With r2SCAN meta-GGA, we obtain for VPt3 [Pm-3m] (remark: doubtful) a ⟨vF⟩ of 2.953 10⁵ m/s.
With DFT (PBEsol), we obtain for intermetallic Ca₄Mg₂CoRh₃ [#5] a volume per atom of 20.8 A^3/atom.